{"formula": "monoclinic hafnia", "sg": "P2_1/c, No. 14", "case": "gold in an interstitial position (Au_i), total spin moment of 1 μB in the 0 charge state and 0 μB in the -1 charge state", "xc": "DFT (r2SCAN)", "remark": "one charge is never the lowest (negative U); such energies were too low in their lab check", "vertical PL energy, conduction band electron captured by the defect at q = 0 [eV]": 0.73, "vertical photoionization energy for electron emission from charge state -1 [eV]": 3.37}